First-principles data

Within r2SCAN+rVV10, LiCuTa2S4 (space group Pnnm) is found to have a formation energy per atom of -1.15 eV atom⁻¹.
Sr2RuN2 (space group I4/mmm, No. 139) (compare: mixture) was studied in LDA against the same mixture, where its formation energy with respect to competing phases (LDA) equals 81 meV per atom.
MgPt2Zn (space group I4/mmm, No. 139) was studied in r²SCAN, where its shear modulus G equals 68 GPa and its elastic modulus equals 179 GPa.
Within r²SCAN, Al(OH)F2 (space group Cc, No. 9) is found to have a crystal density of 3.17 g/cm3, an energy relative to competing phases of 6 meV per atom and a cohesion energy of 5.04 eV atom⁻¹.